When silicon–oxygen bond rupture in a cluster model of P2O5–SiO2 glass, Si(OH)3-OPO(OH)2, on reaction with the HF2⁻ anion in aqueous media (explicit solvation by 3 further H2O, 1 mol dm⁻³ etchant, by an associative mechanism) is calculated with ωB97M-V/SMD//B3LYP-D4 (remark: this method missed its lab check; the change with temperature is unreliable), the effective activation Gibbs energy at 80 °C (maximum rise above the lowest preceding minimum, reactants included) is 26.4 kJ/mol and the log10 of the Eyring rate constant per bond (s⁻¹) at 80 °C and 1 M etchant is 9.0. We ran ωB97M-V/SMD//B3LYP-D4 on Si nitride Si-N bond cleavage by H2PO4⁻ (Si(NH2)2(OH)-NHSiH3 cluster, aqueous phase) (explicit solvation by 3 further H2O, 1 mol dm⁻³ etchant, by an associative mechanism) (remark: this method missed its lab check; the change with temperature is unreliable; ωB97M-V's Si-N barriers are far below those from measured etch rates) and found that its effective activation Gibbs energy at 80 °C (maximum rise above the lowest preceding minimum, reactants included) is 51.0 kJ/mol, its log10 of the Eyring rate constant per bond (s⁻¹) at 80 °C and 1 M etchant is 5.3, its effective activation Gibbs energy at 160 °C (maximum rise above the lowest preceding minimum, reactants included) is 67.1 kJ/mol and its log10 of the Eyring rate constant per bond (s⁻¹) at 160 °C and 1 M etchant is 4.9. When the Ge–H bond-breaking reaction of GeH3-H with HF in water (reactants plus 3 explicit H2O, etchant conc. 1 M, direct non-adduct route) is calculated with ωB97M-V/SMD//B3LYP-D4 (remark: this method missed its lab check; the change with temperature is unreliable; ωB97M-V's barriers for Ge and SiGe are far above those from measured etch rates), the effective activation Gibbs energy at 80 °C (maximum rise above the lowest preceding minimum, reactants included) is 150.3 kJ/mol and the log10 of the Eyring rate constant per bond (s⁻¹) at 80 °C and 1 M etchant is -9.4. When the acid hydrolysis of the Si–Cl bond in SiH(SiH3)2–Cl (a cluster model of halogen-etched silicon) by H3O⁺ in aqueous solution (reactants plus 3 explicit H2O, etchant conc. 1 M, direct non-adduct route) is calculated with ωB97M-V/SMD//B3LYP-D4 (remark: this method missed its lab check; the change with temperature is unreliable; probably too high, as the hydronium must stay beside the bond), the effective activation Gibbs energy at 80 °C (maximum rise above the lowest preceding minimum, reactants included) is 110.5 kJ/mol, the log10 of the Eyring rate constant per bond (s⁻¹) at 80 °C and 1 M etchant is -3.5, the effective activation Gibbs energy at 160 °C (maximum rise above the lowest preceding minimum, reactants included) is 126.6 kJ/mol and the log10 of the Eyring rate constant per bond (s⁻¹) at 160 °C and 1 M etchant is -2.3. When the aqueous cleavage of the Si-O bond of Si(OSiH3)2(NH2)-OSiH3 (a cluster model of silicon oxynitride) by HF (3 further explicit waters, etchant at 1 mol/L, associative path) is calculated with ωB97M-V/SMD//B3LYP-D4 (remark: this method missed its lab check; the change with temperature is unreliable; probably overstates the barrier, as another protonated group would leave first), the effective activation Gibbs energy at 80 °C (maximum rise above the lowest preceding minimum, reactants included) is 49.2 kJ/mol and the log10 of the Eyring rate constant per bond (s⁻¹) at 80 °C and 1 M etchant is 5.6. We ran ωB97M-V/SMD//B3LYP-D4 on the aqueous oxidation of the Ge-Si bond of GeH2-Si on an edge of a ten-atom cage cut from silicon and capped with H, as on a (100) face, with Si elsewhere (a cluster model of SiGe) by HO2⁻ (3 further explicit waters, etchant at 1 mol/L, multistep oxidation) (remark: this method missed its lab check; the change with temperature is unreliable; ωB97M-V's barriers for Ge and SiGe are far above those from measured etch rates) and found that its effective activation Gibbs energy at 80 °C (maximum rise above the lowest preceding minimum, reactants included) is 65.5 kJ/mol and its log10 of the Eyring rate constant per bond (s⁻¹) at 80 °C and 1 M etchant is 3.2. We ran ωB97M-V/SMD//B3LYP-D4 on the breaking of the silicon–silicon bond in SiH2(OH)-Si(SiH3)(GeH3)2 (a molecular model of SiGe) by reaction with liquid water (3 additional explicit water molecules, pure water, direct pathway without an adduct) (remark: this method missed its lab check; the change with temperature is unreliable) and found that its effective activation Gibbs energy at 80 °C (maximum rise above the lowest preceding minimum, reactants included) is 93.5 kJ/mol, its base-10 logarithm of the per-bond Eyring rate (s⁻¹) in neat water at 80 °C is -1.0, its effective activation Gibbs energy at 160 °C (maximum rise above the lowest preceding minimum, reactants included) is 108.5 kJ/mol and its base-10 logarithm of the per-bond Eyring rate (s⁻¹) in neat water at 160 °C is -0.1. When Si–Ge bond cleavage by aqueous HF2⁻ in Si(OSiH3)(GeH3)2-GeH3 (a cluster model of SiGe beneath its native oxide) (explicit solvation by 3 further H2O, 1 mol dm⁻³ etchant, by an associative mechanism) is calculated with ωB97M-V/SMD//B3LYP-D4 (remark: this method missed its lab check; the change with temperature is unreliable; rough, as its top isn't a saddle; ωB97M-V's barriers for Ge and SiGe are far above those from measured etch rates), the effective activation Gibbs energy at 80 °C (maximum rise above the lowest preceding minimum, reactants included) is 66.1 kJ/mol and the log10 of the Eyring rate constant per bond (s⁻¹) at 80 °C and 1 M etchant is 3.1. When the aqueous cleavage of the Si-H bond of Si(SiH3)(CH3)(OH)-H (a cluster model of silicon with carbon) by OH⁻ (3 further explicit waters, etchant at 1 mol/L, associative path) is calculated with ωB97M-V/SMD//B3LYP-D4 (remark: this method missed its lab check; the change with temperature is unreliable), the effective activation Gibbs energy at 80 °C (maximum rise above the lowest preceding minimum, reactants included) is 57.7 kJ/mol and the log10 of the Eyring rate constant per bond (s⁻¹) at 80 °C and 1 M etchant is 4.3. We ran ωB97M-V/SMD//B3LYP-D4 on the aqueous oxidation of the Si-H bond of Si(OSiH3)3-H (a cluster model of silicon's native oxide) by peracetic acid with HF (3 further explicit waters, etchant at 1 mol/L, its parts already together, multistep oxidation) (remark: this method missed its lab check; the change with temperature is unreliable) and found that its effective activation Gibbs energy at 80 °C (maximum rise above the lowest preceding minimum, reactants included) is 127.1 kJ/mol and its per-bond log10 TST rate (rate in s⁻¹) for 1 M preassociated etchant at T = 80 °C is -5.9. When Si–N bond cleavage by HF2⁻ at Si(NH2)2-NH in the Si(NH2)2NH(SiH2NH) ring (silicon nitride cluster model) in aqueous solution (explicit solvation by 3 further H2O, 1 mol dm⁻³ etchant, by an associative mechanism) is calculated with ωB97M-V/SMD//B3LYP-D4 (remark: this method missed its lab check; the change with temperature is unreliable; ωB97M-V's Si-N barriers are far below those from measured etch rates), the effective activation Gibbs energy at 80 °C (maximum rise above the lowest preceding minimum, reactants included) is 47.7 kJ/mol and the log10 of the Eyring rate constant per bond (s⁻¹) at 80 °C and 1 M etchant is 5.8. We ran ωB97M-V/SMD//B3LYP-D4 on the aqueous cleavage of the Si-Ge bond of SiH2(OH)-Ge(GeH3)3 (a cluster model of SiGe) by water (3 further explicit waters, in pure water, direct path with no adduct) (remark: this method missed its lab check; the change with temperature is unreliable; ωB97M-V's barriers for Ge and SiGe are far above those from measured etch rates) and found that its effective activation Gibbs energy at 80 °C (maximum rise above the lowest preceding minimum, reactants included) is 74.6 kJ/mol, its base-10 logarithm of the per-bond Eyring rate (s⁻¹) in neat water at 80 °C is 1.8, its effective activation Gibbs energy at 160 °C (maximum rise above the lowest preceding minimum, reactants included) is 87.5 kJ/mol and its base-10 logarithm of the per-bond Eyring rate (s⁻¹) in neat water at 160 °C is 2.4. We ran ωB97M-V/SMD//B3LYP-D4 on the breaking of the Zr-O bond in a cluster model of ZrO2, Zr(OH)3-OZr(OH)3, on reaction with Cl⁻ in the aqueous phase (pathway with the entering group first bound to the metal, at 1 M etchant with 3 more explicit waters) (remark: this method missed its lab check; the change with temperature is unreliable; the metal has fewer neighbors than in many solids, so may react far more easily than its film; the metal may hold too few waters; ωB97M-V's barriers on metals are below measured ones; forms with a further bridge, which can be much lower, were left out) and found that its effective activation Gibbs energy at 80 °C (maximum rise above the lowest preceding minimum, reactants included) is 55.1 kJ/mol and its log10 of the Eyring rate constant per bond (s⁻¹) at 80 °C and 1 M etchant is 4.7. When the aqueous-phase F⁻ attack that cleaves the Si–N bond of the SiN_x model cluster Si(NHSiH3)2(OH)-NHSiH3 (explicit solvation by 3 further H2O, 1 mol dm⁻³ etchant, by an associative mechanism) is calculated with ωB97M-V/SMD//B3LYP-D4 (remark: this method missed its lab check; the change with temperature is unreliable; ωB97M-V's Si-N barriers are far below those from measured etch rates), the effective activation Gibbs energy at 80 °C (maximum rise above the lowest preceding minimum, reactants included) is 77.7 kJ/mol and the log10 of the Eyring rate constant per bond (s⁻¹) at 80 °C and 1 M etchant is 1.4. We ran ωB97M-V/SMD//B3LYP-D4 on the aqueous cleavage of the Si-O bond of SiF3-OSiH3 (a cluster model of SiO2) by OH⁻ with N(CH3)4⁺ (3 further explicit waters, etchant at 1 mol/L, its parts already together, associative path) (remark: this method missed its lab check; the change with temperature is unreliable) and found that its effective activation Gibbs energy at 80 °C (maximum rise above the lowest preceding minimum, reactants included) is 74.2 kJ/mol and its per-bond log10 TST rate (rate in s⁻¹) for 1 M preassociated etchant at T = 80 °C is 1.9. When the aqueous-phase water attack that cleaves the Si-O bond of a low-k carbon-doped oxide model (the Si(CH3)2F-OSiH3 cluster) (pure water, 3 explicit water molecules added, via the associative pathway) is calculated with ωB97M-V/SMD//B3LYP-D4 (remark: this method missed its lab check; the change with temperature is unreliable; a lower path may exist), the effective activation Gibbs energy at 80 °C (maximum rise above the lowest preceding minimum, reactants included) is 117.4 kJ/mol, the base-10 logarithm of the per-bond Eyring rate (s⁻¹) in neat water at 80 °C is -4.5, the effective activation Gibbs energy at 160 °C (maximum rise above the lowest preceding minimum, reactants included) is 132.2 kJ/mol and the base-10 logarithm of the per-bond Eyring rate (s⁻¹) in neat water at 160 °C is -3.0. When the aqueous cleavage of the Si-C bond of Si(OH)3-CH2Cl (a cluster model of a low-k film, as made or after a plasma) by OH⁻ (explicit solvation by 3 further H2O, 1 mol dm⁻³ etchant, by an associative mechanism) is calculated with ωB97M-V/SMD//B3LYP-D4 (remark: this method missed its lab check; the change with temperature is unreliable), the effective activation Gibbs energy at 80 °C (maximum rise above the lowest preceding minimum, reactants included) is 92.8 kJ/mol and the log10 of the Eyring rate constant per bond (s⁻¹) at 80 °C and 1 M etchant is -0.9. When the Si–N bond-breaking step in wet etching of silicon nitride by aqueous HF in the presence of H3O⁺ (Si(OH)-NH at one corner of a Si4(NH)6 cage cluster, H at the others) (3 extra explicit H2O, [preassociated etchant] = 1 M, direct route, no adduct) is calculated with ωB97M-V/SMD//B3LYP-D4 (remark: this method missed its lab check; the change with temperature is unreliable; ωB97M-V's Si-N barriers are far below those from measured etch rates), the effective activation Gibbs energy at 80 °C (maximum rise above the lowest preceding minimum, reactants included) is 11.3 kJ/mol and the per-bond log10 TST rate (rate in s⁻¹) for 1 M preassociated etchant at T = 80 °C is 11.2. We ran ωB97M-V/SMD//B3LYP-D4 on the aqueous SiF3-OSi(OH)3 + NH2O⁻ reaction (Si–O cleavage, SiO2 cluster model) (explicit solvation by 3 further H2O, 1 mol dm⁻³ etchant, by an associative mechanism) (remark: this method missed its lab check; the change with temperature is unreliable) and found that its Gibbs free energy of activation ΔG‡ at 80 °C for the greatest climb from the reactants or any previously reached minimum (whether or not on the path) is 54.9 kJ/mol and its log10 of the Eyring rate constant per bond (s⁻¹) at 80 °C and 1 M etchant is 4.8. We ran ωB97M-V/SMD//B3LYP-D4 on the oxidative reaction of H2O2 with the Ge–H bond of Ge(SiH3)2(OH)–H (a molecular model of SiGe) in aqueous medium (oxidation in a single elementary step, 1 molar etchant, 3 more waters included explicitly) (remark: this method missed its lab check; the change with temperature is unreliable; B3LYP-D4 and ωB97M-V disagree, so the saddle may be misplaced; probably too high, as this functional overestimates saddles with a long O-O bond; ωB97M-V's barriers for Ge and SiGe are far above those from measured etch rates) and found that its effective activation Gibbs energy at 80 °C (maximum rise above the lowest preceding minimum, reactants included) is 164.0 kJ/mol and its log10 of the Eyring rate constant per bond (s⁻¹) at 80 °C and 1 M etchant is -11.4. When the aqueous cleavage of the Hf-N bond of Hf(NH2)3-NHHf(NH2)3 (a cluster model of a nitrogen-rich nitride of Hf) by HCl (3 further explicit waters, etchant at 1 mol/L, its parts already together, a path on which the metal first binds the new group) is calculated with ωB97M-V/SMD//B3LYP-D4 (remark: this method missed its lab check; the change with temperature is unreliable; rough, as its top isn't a saddle; the metal has fewer neighbors than in many solids, so may react far more easily than its film; the metal may hold too few waters; ωB97M-V's barriers on metals are below measured ones; forms with a further bridge, which can be much lower, were left out), the effective activation Gibbs energy at 80 °C (maximum rise above the lowest preceding minimum, reactants included) is 58.7 kJ/mol and the per-bond log10 TST rate (rate in s⁻¹) for 1 M preassociated etchant at T = 80 °C is 4.2. When the wet-chemical oxidation of the germanium–silicon bond in Ge(SiH3)2F–SiH3 (SiGe cluster model) by aqueous peracetic acid (stepwise oxidative pathway, 1 M etchant, 3 added explicit waters) is calculated with ωB97M-V/SMD//B3LYP-D4 (remark: this method missed its lab check; the change with temperature is unreliable; ωB97M-V's barriers for Ge and SiGe are far above those from measured etch rates), the effective activation Gibbs energy at 80 °C (maximum rise above the lowest preceding minimum, reactants included) is 95.8 kJ/mol and the log10 of the Eyring rate constant per bond (s⁻¹) at 80 °C and 1 M etchant is -1.3. When the aqueous cleavage of the Si-O bond of Si(OH)3-OSiH3 (a cluster model of SiO2) by water (helped by H2SO4) (3 further explicit waters, etchant at 1 mol/L, its parts already together, associative path) is calculated with ωB97M-V/SMD//B3LYP-D4 (remark: this method missed its lab check; the change with temperature is unreliable), the effective activation Gibbs energy at 80 °C (maximum rise above the lowest preceding minimum, reactants included) is 83.4 kJ/mol, the per-bond log10 TST rate (rate in s⁻¹) for 1 M preassociated etchant at T = 80 °C is 0.5, the effective activation Gibbs energy at 160 °C (maximum rise above the lowest preceding minimum, reactants included) is 99.1 kJ/mol and the per-bond log10 TST rate (rate in s⁻¹) for 1 M preassociated etchant at T = 160 °C is 1.0. When the aqueous oxidation of the Si-Si bond of SiF-Si across the dimer of a nine-atom cage cut from Si(100) and capped with H (a cluster model of silicon) by peracetic acid (stepwise oxidative pathway, 1 M etchant, 3 added explicit waters) is calculated with ωB97M-V/SMD//B3LYP-D4 (remark: this method missed its lab check; the change with temperature is unreliable), the effective activation Gibbs energy at 80 °C (maximum rise above the lowest preceding minimum, reactants included) is 81.1 kJ/mol and the log10 of the Eyring rate constant per bond (s⁻¹) at 80 °C and 1 M etchant is 0.9.